First-principles data

## delta-GaSe in P63mc
r2SCAN+D3 results
mass density: 5.03 g/cm^3
E_hull (compound itself excluded from the hull): -92 meV atom⁻¹
measured: GaSe (hexagonal, layered): density 5.03 g/cm³

## Cs2NaRuF6 in Fm-3m
DFT-r2SCAN results
mass density: 4.99 g/cm^3
E_hull (compound itself excluded from the hull): -9 meV atom⁻¹
cohesive energy (E_coh): 4.05 eV atom⁻¹

## BaMnGa in P4/nmm
DFT-r2SCAN results
mass density: 5.11 g/cm^3
E_hull (compound itself excluded from the hull): 39 meV atom⁻¹
cohesive energy (E_coh): 2.99 eV atom⁻¹
Fermi-level density of states: 0.38 per eV per atom

## BOF in Pmn2_1
r2SCAN+D4 results
mass density: 2.91 g/cm^3
E_hull (compound itself excluded from the hull): 34 meV atom⁻¹

## Zr4Ta2N3 in P4mm
DFT-r2SCAN results
mass density: 9.65 g/cm^3
E_hull (compound itself excluded from the hull): 58 meV atom⁻¹
cohesive energy (E_coh): 7.17 eV atom⁻¹
Fermi-level density of states: 0.51 per eV per atom

## Lu3Pt in Pm-3m
DFT-PBE results
mass density: 12.80 g/cm^3
E_hull (compound itself excluded from the hull): 310 meV atom⁻¹
cohesive energy (E_coh): 4.93 eV atom⁻¹
Fermi-level density of states: 1.39 per eV per atom

## Fe2GeO5 in I4_1/amd
r2SCAN+U results
mass density: 4.54 g/cm^3

## NiTa3S6 in Cm
r2SCANh results
mass density: 7.48 g/cm^3

## Ta3Os in Fm-3m
DFT-PBE results
mass density: 17.96 g/cm^3
E_hull (compound itself excluded from the hull): 63 meV atom⁻¹
cohesive energy (E_coh): 8.47 eV atom⁻¹
Fermi-level density of states: 0.44 per eV per atom

## demicheleite-(Cl) (BiSCl)
r2SCAN+D3 results
mass density: 5.93 g/cm^3
E_hull (compound itself excluded from the hull): -35 meV atom⁻¹
measured: density 6.04 g/cm³ (298 K, X-ray)

## Fe6PtAl in R-3m
DFT-r2SCAN results
mass density: 9.17 g/cm^3
E_hull (compound itself excluded from the hull): 68 meV atom⁻¹
cohesive energy (E_coh): 4.87 eV atom⁻¹
Fermi-level density of states: 0.55 per eV per atom

## HgIBr in Cm
r2SCAN+D4 results
mass density: 6.03 g/cm^3
E_hull (compound itself excluded from the hull): 10 meV atom⁻¹

## YCo4Ge2 in P4_2/mnm
DFT-r2SCAN results
mass density: 7.88 g/cm^3
E_hull (compound itself excluded from the hull): 93 meV atom⁻¹
cohesive energy (E_coh): 4.69 eV atom⁻¹
Fermi-level density of states: 0.60 per eV per atom

## NH4BH4 in F-43m
DFT-PBE results
mass density: 0.54 g/cm^3
E_hull (compound itself excluded from the hull): 45 meV atom⁻¹
cohesive energy (E_coh): 3.17 eV atom⁻¹

## A-site-ordered perovskite SrCu3Fe4O12
DFT-r2SCAN results
mass density: 5.97 g/cm^3
E_hull (compound itself excluded from the hull): 7 meV atom⁻¹
cohesive energy (E_coh): 4.76 eV atom⁻¹
Fermi-level density of states: 0.14 per eV per atom

## Na3MoCl6 in P-31c
r2SCAN+rVV10 results
mass density: 2.59 g/cm^3
E_hull (compound itself excluded from the hull): 6 meV atom⁻¹
cohesive energy (E_coh): 3.52 eV atom⁻¹
Fermi-level density of states: 0.00 per eV per atom